First-principles data

DFT-r2SCAN run on Cs2Rb2N9Br (space group Pn-3) finished: E_f = -0.43 eV atom⁻¹